Computed values

According to DFT (r2SCAN), a neutral N vacancy in BaHf4N6 (P2_1/m) has a vacancy-induced change in total magnetic moment of 0.00 Bohr magnetons.